Computed values

monoclinic RbC₄O₂N₂H₃S [C2/m]
functional: DFT (r2SCAN)
electric field gradient (EFG) Vzz at rubidium nuclei: -4.01 ×10²¹ V/m²
asymmetry parameter η of the Rb EFG tensor: 0.64
magnitude of the Rb quadrupole coupling constant: 12.9 MHz
Rb NQR frequency ν_NQR (highest line): 6.90 MHz
electric field gradient (EFG) Vzz at oxygen nuclei: -12.1 ×10²¹ V/m²
asymmetry parameter η of the O EFG tensor: 0.94